Relaxed structures from a DFT study of B on Ga's site at the threading screw (c-type) dislocation in GaN (P63mc)

They can include metastable forms and reference structures, such as a clean host or a free molecule. Learned potentials proposed many of the starting structures, and made any amorphous part.

The defect in the dipole's cell (BGa335N336), relaxed in r2SCAN:
672
Lattice="17.5781 -19.2567 2.5678 20.6375 19.2567 -2.5087 0 0 10.3674" pbc="T T T"
N 16.967 10.533 -1.363
N 15.385 13.305 -1.429
N 23.317 10.564 -1.293
N 24.901 13.333 -1.279
N 20.148 10.541 -1.25
N 18.564 13.296 -1.203
N 21.731 13.319 -1.159
Ga 13.748 8.703 -0.953
N 23.3 16.092 -0.982
Ga 26.51 8.75 -0.85
N 20.13 16.075 -0.945
Ga 15.345 11.455 -0.836
Ga 15.339 5.95 -0.682
Ga 16.937 8.701 -0.706
Ga 23.322 8.731 -0.654
Ga 24.924 11.483 -0.715
Ga 24.903 6.002 -0.649
Ga 20.134 8.708 -0.605
Ga 18.541 11.443 -0.634
Ga 21.733 11.466 -0.595
Ga 16.948 14.18 -0.593
Ga 18.534 5.96 -0.526
Ga 21.725 5.972 -0.515
Ga 20.136 14.203 -0.462
Ga 23.327 14.221 -0.501
Ga 23.313 3.237 -0.359
Ga 16.946 3.211 -0.348
Ga 20.135 3.219 -0.299
N 4.242 3.237 -0.246
Ga 18.531 16.946 -0.242
Ga 21.713 16.962 -0.217
Ga 12.191 0.464 0.009
Ga 15.377 0.466 -0.025
Ga 18.559 0.466 -0.022
Ga 21.729 0.474 -0.029
N 7.488 3.23 0.05
N 9.257 0.391 0.23
Ga 2.631 2.284 0.245
N 32.885 3.269 0.215
Ga 26.592 -2.276 0.433
Ga 5.824 2.288 0.353
Ga 13.822 -2.283 0.475
Ga 34.489 2.253 0.488
N 9.048 5.949 0.477
N 31.248 5.963 0.596
N 10.619 8.7 0.651
N 8.947 -3.143 0.786
N 10.732 3.214 0.79
N 29.605 3.237 0.841
N 29.663 8.732 0.795
N 7.433 -5.921 0.94
Ga 12.245 -5.02 0.919
Ga 10.633 -2.24 0.941
Ga 31.314 2.338 0.866
Ga 9.045 2.387 0.861
Ga 7.391 5.034 0.857
N 12.218 5.943 0.944
Ga 28.172 -5 1.024
Ga 32.904 5.045 1.003
N 28.071 5.975 1.014
N 13.792 8.693 1.003
N 31.375 -3.142 1.087
Ga 8.985 7.781 1.114
N 26.487 8.735 1.105
N 15.396 11.432 1.119
Ga 10.654 -7.763 1.174
N 16.964 8.679 1.249
N 24.904 11.496 1.24
N 5.817 -3.162 1.326
N 15.368 5.917 1.275
N 24.9 5.958 1.305
N 20.142 8.691 1.347
N 23.314 8.718 1.299
N 18.566 11.436 1.317
Ga 29.745 -7.777 1.382
Ga 9.066 -4.979 1.38
N 13.794 3.135 1.418
N 26.493 3.181 1.382
Ga 10.579 5.026 1.367
N 18.548 5.927 1.429
N 21.728 5.94 1.439
N 21.732 11.472 1.358
N 17.004 14.17 1.354
Ga 7.479 -7.762 1.528
N 34.549 -3.198 1.509
Ga 29.68 -2.258 1.466
Ga 29.713 5.057 1.463
Ga 12.161 7.787 1.501
N 20.151 14.226 1.491
N 23.318 14.251 1.453
Ga 31.332 -5.023 1.625
N 16.965 3.162 1.609
N 23.327 3.18 1.6
Ga 28.114 7.819 1.607
Ga 13.755 10.533 1.602
N 7.159 -0.369 1.668
N 28.144 0.389 1.703
N 20.146 3.175 1.657
Ga 26.525 10.571 1.745
N 18.565 16.984 1.706
N 21.725 17 1.734
Ga 5.88 -5.027 1.8
N 4.159 -0.389 1.814
Ga 13.746 5.027 1.844
Ga 15.343 7.779 1.812
Ga 15.37 13.244 1.81
Ga 7.399 -2.248 1.897
N 1.015 -0.412 1.867
N 32.829 -0.402 1.882
N 36.052 -0.42 1.928
N 15.405 0.393 1.93
N 18.576 0.415 1.933
N 21.753 0.422 1.927
N 24.931 0.415 1.876
Ga 28.136 2.33 1.912
Ga 26.523 5.065 1.861
Ga 24.929 7.813 1.874
Ga 16.951 10.518 1.869
Ga 23.338 10.556 1.937
Ga 24.936 13.319 1.95
N 12.245 0.289 1.965
Ga 12.224 2.22 2.039
Ga 18.542 7.783 1.982
Ga 21.739 7.794 2.001
Ga 20.15 10.527 1.98
Ga 18.568 13.249 2.026
Ga 32.915 -2.334 2.105
Ga 16.943 5.038 2.077
Ga 20.139 5.045 2.148
Ga 23.333 5.053 2.087
Ga 21.746 13.294 2.071
Ga 4.254 -2.278 2.197
N 20.195 -2.333 2.221
N 29.333 -0.325 2.16
N 2.611 2.349 2.202
Ga 23.332 16.056 2.244
N 18.605 -16.03 2.275
N 17.008 -2.341 2.258
N 23.392 -2.335 2.262
Ga 8.802 0.351 2.306
Ga 15.374 2.286 2.298
Ga 24.932 2.305 2.265
N 5.8 2.382 2.303
Ga 20.146 16.032 2.279
N 15.4 -16.039 2.365
N 13.833 -2.363 2.427
N 26.619 -2.392 2.403
Ga 18.556 2.295 2.373
Ga 21.743 2.302 2.367
N 34.432 2.318 2.447
N 16.995 -13.299 2.541
N 20.204 -13.292 2.518
N 18.608 -5.078 2.463
N 21.804 -5.075 2.483
N 18.601 -10.558 2.614
N 17.008 -7.818 2.634
N 20.206 -7.817 2.595
N 15.416 -5.084 2.582
N 25.002 -5.075 2.648
Ga 26.505 -0.483 2.594
Ga 2.594 0.459 2.601
Ga 5.713 0.477 2.589
N 13.801 -13.279 2.739
N 23.418 -13.295 2.678
N 15.405 -10.553 2.72
N 21.808 -10.555 2.666
N 23.406 -7.815 2.706
Ga 13.839 -0.46 2.741
Ga 16.996 -0.457 2.678
Ga 20.167 -0.453 2.665
Ga 23.342 -0.449 2.659
Ga 34.46 0.415 2.707
Ga 37.641 0.441 2.688
Ga 17.02 -16.985 2.838
N 13.813 -7.818 2.819
Ga 31.275 0.396 2.784
N 8.961 2.276 2.819
N 31.229 2.283 2.848
N 7.42 5.063 2.811
N 25.009 -10.563 2.878
N 12.233 -5.091 2.872
N 10.679 -2.419 2.901
N 12.206 -10.538 2.97
N 26.592 -7.832 2.958
N 28.191 -5.161 2.967
Ga 18.607 -3.208 2.951
Ga 21.789 -3.202 2.958
Ga 4.196 3.211 2.981
N 32.834 5.012 2.962
Ga 18.605 -14.229 3.084
Ga 21.789 -14.223 3.147
N 10.614 -7.771 3.132
Ga 15.439 -3.213 3.057
Ga 24.979 -3.188 3.084
Ga 10.712 -0.532 3.103
N 9.034 7.771 3.073
Ga 15.42 -14.237 3.189
Ga 20.199 -11.471 3.24
Ga 17.025 -5.965 3.197
Ga 20.204 -5.96 3.151
Ga 23.387 -5.954 3.248
Ga 17.015 -11.479 3.265
Ga 18.611 -8.719 3.253
Ga 21.794 -8.713 3.294
N 29.791 -7.808 3.34
N 9.014 -4.99 3.341
Ga 7.373 3.184 3.264
N 10.625 4.974 3.329
Ga 13.837 -11.465 3.45
Ga 23.381 -11.472 3.38
Ga 15.432 -8.721 3.364
Ga 13.854 -5.975 3.395
Ga 12.301 -3.239 3.367
N 29.866 -2.646 3.371
Ga 32.846 3.124 3.413
N 29.648 4.988 3.417
Ga 24.97 -8.723 3.487
N 7.439 -7.754 3.485
Ga 26.551 -5.987 3.51
Ga 28.07 -3.356 3.535
N 12.205 7.754 3.459
Ga 12.243 -8.702 3.609
N 31.429 -5.097 3.579
N 28.076 7.787 3.561
N 13.79 10.531 3.558
Ga 10.658 -5.931 3.747
Ga 8.979 5.932 3.702
N 26.496 10.56 3.699
Ga 10.656 -11.459 3.758
Ga 28.151 -8.714 3.809
N 5.851 -4.979 3.757
N 13.792 4.985 3.802
N 26.474 5.039 3.813
Ga 31.292 5.935 3.823
N 15.373 7.762 3.768
N 24.903 7.798 3.826
N 16.966 10.529 3.824
N 15.377 13.307 3.766
Ga 9.068 -8.69 3.942
Ga 29.749 -5.971 3.947
N 7.432 -2.168 3.856
N 28.024 2.254 3.871
N 18.553 7.773 3.935
Ga 10.576 8.71 3.879
N 20.161 10.522 3.933
N 23.325 10.554 3.89
N 24.908 13.324 3.905
Ga 9.081 -3.162 3.99
N 33.025 -2.369 4.026
N 12.235 2.178 3.983
Ga 10.56 3.142 3.983
N 16.962 5.009 4.031
N 23.314 5.027 4.04
N 21.735 7.779 3.954
Ga 29.707 8.718 4.024
N 18.601 13.247 3.977
N 21.746 13.308 4.024
Ga 29.606 -0.993 4.135
Ga 29.733 3.155 4.075
N 20.139 5.021 4.101
N 17.15 15.933 4.085
Ga 7.483 -5.927 4.167
N 4.261 -2.231 4.152
N 24.896 2.268 4.219
Ga 12.151 5.936 4.171
Ga 28.117 5.963 4.235
Ga 13.746 8.705 4.231
N 20.181 16.063 4.232
N 23.318 16.087 4.199
N 15.377 2.245 4.252
N 18.553 2.261 4.327
N 21.728 2.269 4.321
Ga 26.524 8.726 4.333
Ga 15.338 11.456 4.348
Ga 31.382 -3.329 4.385
N 26.421 -0.542 4.522
N 5.841 0.538 4.521
Ga 15.339 5.949 4.501
Ga 24.919 5.985 4.534
Ga 16.936 8.697 4.478
Ga 23.331 8.721 4.528
Ga 24.931 11.473 4.468
Ga 5.901 -3.173 4.551
N 16.967 -0.495 4.633
N 20.148 -0.489 4.619
N 23.307 -0.492 4.611
N 2.633 0.499 4.554
N 34.447 0.462 4.648
N 37.648 0.479 4.643
Ga 13.737 3.2 4.641
Ga 26.498 3.271 4.621
Ga 20.141 8.695 4.58
Ga 18.556 11.413 4.553
Ga 21.74 11.457 4.588
Ga 16.991 14.105 4.591
Ga 34.568 -3.299 4.701
N 13.768 -0.51 4.697
N 31.111 -0.015 4.695
Ga 18.536 5.957 4.659
Ga 21.733 5.964 4.669
Ga 20.152 14.191 4.718
Ga 23.336 14.216 4.682
N 16.993 -16.926 4.798
Ga 16.947 3.21 4.836
Ga 23.325 3.228 4.829
N 18.583 -3.235 4.906
N 21.774 -3.233 4.914
Ga 7.5 -0.4 4.905
N 4.235 3.239 4.939
Ga 20.139 3.218 4.885
Ga 18.606 16.936 4.94
N 18.595 -14.184 5.039
N 15.383 -3.238 5.014
N 24.957 -3.221 5.043
Ga 32.935 -0.664 5.031
Ga 4.252 -0.447 5.047
Ga 27.809 0.653 4.963
Ga 21.741 16.96 4.966
N 15.392 -14.206 5.147
N 21.795 -14.169 5.101
N 20.202 -5.974 5.106
Ga 1.045 -0.465 5.095
N 10.457 -0.403 5.083
Ga 24.878 0.481 5.109
N 16.997 -11.459 5.219
N 20.202 -11.446 5.193
N 18.602 -8.715 5.207
N 21.81 -8.711 5.248
N 16.997 -5.978 5.152
N 23.41 -5.972 5.204
Ga 36.058 -0.49 5.164
Ga 12.191 0.463 5.193
Ga 15.377 0.466 5.158
Ga 18.559 0.466 5.161
Ga 21.731 0.474 5.156
N 7.486 3.233 5.234
N 23.407 -11.452 5.335
N 15.398 -8.721 5.319
N 12.162 -3.209 5.331
N 13.794 -11.472 5.407
N 25.014 -8.725 5.444
N 13.792 -5.971 5.352
N 28.087 -3.247 5.396
N 9.257 0.393 5.413
Ga 2.62 2.285 5.428
N 32.662 3.087 5.409
Ga 18.592 -16.06 5.504
N 26.616 -5.98 5.467
Ga 16.998 -2.288 5.488
Ga 20.178 -2.287 5.451
Ga 23.353 -2.281 5.496
Ga 5.82 2.29 5.537
Ga 15.402 -16.085 5.605
N 12.197 -8.714 5.566
Ga 20.188 -13.301 5.748
N 10.607 -11.482 5.716
N 10.591 -5.939 5.707
Ga 18.605 -5.043 5.693
Ga 21.793 -5.039 5.713
Ga 13.82 -2.284 5.66
Ga 26.543 -2.291 5.686
Ga 34.391 2.224 5.663
N 9.048 5.957 5.662
Ga 17.002 -13.317 5.771
Ga 18.602 -10.554 5.845
N 28.207 -8.721 5.767
Ga 20.201 -7.795 5.826
Ga 15.423 -5.043 5.813
N 31.219 5.952 5.776
N 10.622 8.718 5.836
Ga 23.373 -13.301 5.906
Ga 21.79 -10.546 5.896
N 9.024 -8.706 5.899
Ga 17.015 -7.8 5.865
Ga 23.391 -7.79 5.936
N 29.809 -5.927 5.908
Ga 24.985 -5.024 5.867
Ga 13.826 -13.329 5.973
Ga 15.418 -10.561 5.951
Ga 13.832 -7.797 6.049
N 8.948 -3.147 5.969
Ga 9.044 2.39 6.045
N 10.732 3.218 5.973
N 29.585 3.18 6.035
Ga 7.391 5.038 6.041
N 29.661 8.729 5.979
Ga 24.978 -10.552 6.109
N 7.436 -5.928 6.123
Ga 12.244 -5.024 6.103
Ga 10.633 -2.241 6.125
N 12.217 5.951 6.128
Ga 12.238 -10.553 6.197
Ga 26.57 -7.78 6.195
Ga 28.157 -4.949 6.232
Ga 32.834 4.96 6.152
N 28.058 5.973 6.184
N 13.79 8.709 6.187
N 31.523 -3.104 6.315
Ga 8.989 7.791 6.298
N 26.485 8.736 6.286
N 15.387 11.463 6.303
Ga 10.653 -7.772 6.359
Ga 31.123 2.103 6.399
N 16.959 8.691 6.432
N 24.903 11.497 6.423
N 5.824 -3.165 6.509
N 15.366 5.923 6.458
N 24.887 5.976 6.486
N 20.138 8.697 6.532
N 23.309 8.725 6.481
N 18.56 11.449 6.506
N 21.728 11.475 6.541
N 16.994 14.211 6.547
Ga 29.743 -7.76 6.561
Ga 9.067 -4.983 6.563
N 13.793 3.138 6.602
N 26.463 3.236 6.567
Ga 10.579 5.031 6.551
Ga 29.69 5.03 6.62
N 18.544 5.932 6.613
N 21.722 5.946 6.622
N 23.317 14.25 6.636
Ga 7.482 -7.771 6.711
Ga 12.161 7.796 6.684
N 20.15 14.227 6.672
Ga 31.32 -4.966 6.818
N 27.889 0.494 6.774
N 16.963 3.165 6.793
N 20.141 3.178 6.84
N 23.313 3.19 6.781
Ga 28.112 7.814 6.785
Ga 13.752 10.553 6.785
N 33.028 -0.685 6.926
N 7.161 -0.37 6.851
Ga 26.524 10.572 6.927
N 18.584 16.984 6.893
N 21.732 16.999 6.921
Ga 5.884 -5.031 6.983
Ga 30.992 -1.293 6.998
N 4.163 -0.39 6.998
Ga 13.745 5.031 7.028
Ga 15.34 7.787 6.995
Ga 15.359 13.284 6.986
Ga 7.404 -2.25 7.08
N 1.022 -0.413 7.051
N 36.065 -0.425 7.122
N 12.245 0.29 7.148
N 15.404 0.393 7.114
N 18.572 0.415 7.117
N 21.741 0.423 7.109
N 24.895 0.42 7.058
Ga 28.086 2.312 7.133
Ga 26.507 5.089 7.054
Ga 24.922 7.824 7.057
Ga 16.942 10.532 7.051
Ga 23.335 10.561 7.121
Ga 24.935 13.319 7.133
Ga 12.224 2.221 7.222
Ga 18.537 7.79 7.165
Ga 21.735 7.8 7.185
Ga 20.144 10.535 7.166
Ga 18.556 13.269 7.213
Ga 33.211 -2.491 7.343
Ga 16.941 5.041 7.26
Ga 20.136 5.048 7.331
Ga 23.327 5.06 7.269
Ga 21.743 13.295 7.254
Ga 4.265 -2.279 7.38
N 17.008 -2.342 7.443
N 20.197 -2.334 7.407
Ga 24.923 2.315 7.434
N 2.611 2.35 7.385
Ga 23.336 16.054 7.43
N 18.584 -16.035 7.461
N 23.399 -2.332 7.455
Ga 8.804 0.351 7.488
N 30.664 0.506 7.518
Ga 15.372 2.287 7.481
N 5.8 2.382 7.486
Ga 20.154 16.029 7.468
N 15.341 -16.062 7.565
N 18.608 -5.08 7.647
N 13.833 -2.363 7.611
Ga 18.553 2.296 7.556
Ga 21.737 2.304 7.55
N 34.392 2.31 7.631
N 16.977 -13.31 7.727
N 20.197 -13.293 7.702
N 21.809 -5.074 7.668
N 26.646 -2.32 7.66
N 18.596 -10.562 7.798
N 17.004 -7.825 7.818
N 20.207 -7.817 7.78
N 15.415 -5.086 7.766
N 25.017 -5.051 7.825
Ga 20.162 -0.454 7.849
Ga 23.331 -0.446 7.847
Ga 26.527 -0.414 7.805
Ga 2.599 0.46 7.784
Ga 5.715 0.477 7.772
N 13.756 -13.333 7.927
N 23.418 -13.288 7.863
N 15.389 -10.572 7.904
N 21.809 -10.551 7.851
N 23.414 -7.804 7.891
Ga 13.838 -0.46 7.924
Ga 16.994 -0.457 7.862
Ga 34.401 0.363 7.872
Ga 37.647 0.441 7.869
Ga 16.989 -16.99 8.021
N 13.81 -7.823 8.002
N 8.961 2.277 8.002
N 7.42 5.064 7.994
N 25.018 -10.542 8.065
N 12.233 -5.093 8.056
Ga 18.608 -3.21 8.135
Ga 21.796 -3.201 8.145
N 10.679 -2.42 8.085
N 32.856 5.122 8.102
N 12.196 -10.549 8.152
N 26.618 -7.768 8.153
N 28.25 -4.966 8.209
Ga 15.439 -3.214 8.241
Ga 4.197 3.212 8.164
Ga 18.595 -14.231 8.267
Ga 21.788 -14.22 8.331
N 10.613 -7.774 8.316
Ga 20.208 -5.96 8.335
Ga 25.012 -3.171 8.267
Ga 10.712 -0.533 8.286
N 9.035 7.772 8.256
Ga 15.398 -14.254 8.377
Ga 17.008 -11.487 8.449
Ga 20.198 -11.471 8.423
Ga 18.611 -8.722 8.437
Ga 17.025 -5.969 8.38
Ga 23.403 -5.941 8.428
N 31.203 2.657 8.367
Ga 7.373 3.184 8.447
Ga 15.427 -8.732 8.545
Ga 21.8 -8.708 8.477
N 29.794 -7.766 8.521
N 9.014 -4.991 8.524
N 10.626 4.975 8.513
Ga 13.817 -11.493 8.629
Ga 23.387 -11.461 8.564
Ga 13.853 -5.978 8.578
Ga 12.301 -3.24 8.55
Ga 28.345 -3.071 8.602
N 30.087 -2.162 8.556
B 31.183 1.232 8.63
Ga 32.948 3.299 8.637
N 29.603 5.132 8.576
N 12.206 7.755 8.642
Ga 24.991 -8.691 8.668
N 7.438 -7.754 8.668
Ga 26.601 -5.894 8.676
N 28.058 7.835 8.741
N 13.797 10.53 8.741
Ga 12.24 -8.709 8.792
N 31.421 -5.005 8.768
Ga 10.651 -11.471 8.945
Ga 10.658 -5.933 8.931
N 5.851 -4.98 8.941
Ga 8.979 5.932 8.885
N 26.487 10.579 8.882
Ga 28.16 -8.69 8.989
N 7.433 -2.169 9.039
N 13.792 4.986 8.985
N 26.455 5.078 9.011
Ga 31.291 5.975 9
N 15.376 7.763 8.951
N 24.892 7.816 9.011
Ga 9.067 -8.692 9.126
Ga 29.763 -5.924 9.123
N 27.978 2.339 9.074
N 18.551 7.776 9.118
N 21.727 7.79 9.138
Ga 10.575 8.709 9.062
Ga 9.082 -3.163 9.174
N 12.236 2.179 9.166
Ga 10.56 3.143 9.167
N 16.962 5.01 9.214
N 23.303 5.039 9.223
Ga 29.703 8.737 9.204
N 33.061 -2.256 9.296
N 4.264 -2.232 9.336
Ga 29.835 -0.455 9.312
Ga 29.591 3.364 9.284
N 20.135 5.024 9.285
Ga 7.483 -5.928 9.351
N 15.376 2.245 9.435
N 24.872 2.285 9.392
Ga 12.151 5.937 9.354
Ga 28.082 6.029 9.424
Ga 31.409 -3.215 9.52
N 18.551 2.261 9.51
N 21.72 2.271 9.505
Ga 5.903 -3.175 9.735
N 2.642 0.499 9.737
N 5.845 0.537 9.704
N 16.967 -0.495 9.816
N 20.147 -0.489 9.803
N 23.304 -0.486 9.8
N 26.422 -0.463 9.785
N 37.673 0.486 9.825
Ga 13.737 3.201 9.824
Ga 26.469 3.284 9.788
Ga 34.574 -3.251 9.94
N 13.768 -0.509 9.88
N 34.497 0.481 9.851
N 16.991 -16.926 9.977
N 31.381 0.68 9.977
N 18.591 -3.233 10.089
N 21.795 -3.231 10.1
Ga 7.502 -0.402 10.089
Ga 27.981 0.573 10.062
N 18.596 -14.183 10.221
N 15.386 -3.236 10.197
N 25.011 -3.224 10.223
Ga 4.257 -0.449 10.231
N 15.392 -14.205 10.332
N 21.797 -14.168 10.284
N 17.002 -5.973 10.334
N 20.207 -5.972 10.289
Ga 1.058 -0.466 10.278
Ga 32.903 -0.466 10.277
Ga 36.088 -0.486 10.333
N 10.457 -0.403 10.267
Ga 24.874 0.502 10.284
N 17 -11.457 10.402
N 20.204 -11.444 10.376
N 18.605 -8.713 10.39
N 21.814 -8.708 10.431
N 23.42 -5.967 10.386
N 23.411 -11.448 10.518
N 15.404 -8.708 10.499
N 13.794 -5.965 10.534
N 12.163 -3.206 10.514
N 13.808 -11.435 10.582
N 25.022 -8.713 10.624
N 26.634 -5.948 10.634
N 28.32 -3.144 10.64
Ga 20.189 -2.286 10.632
Ga 18.592 -16.059 10.686
N 12.2 -8.699 10.748
Ga 17.002 -2.288 10.671
Ga 23.382 -2.277 10.671
Ga 15.399 -16.096 10.772
Ga 20.189 -13.3 10.931
N 10.61 -11.446 10.901
N 28.21 -8.72 10.948
N 10.592 -5.933 10.89
Ga 18.61 -5.04 10.876
Ga 21.799 -5.037 10.895
Ga 17.006 -13.318 10.953
Ga 18.605 -10.552 11.027
Ga 17.02 -7.794 11.047
Ga 20.204 -7.794 11.009
Ga 15.426 -5.04 10.996
Ga 13.848 -13.278 11.145
Ga 23.375 -13.299 11.088
Ga 15.43 -10.544 11.133
Ga 21.792 -10.545 11.079
N 9.022 -8.69 11.082
Ga 23.394 -7.787 11.118
N 29.827 -5.952 11.079
Ga 24.989 -5.023 11.059
Ga 13.836 -7.789 11.232
Ga 24.981 -10.548 11.29
Ga 12.245 -10.534 11.38
Ga 26.576 -7.775 11.371
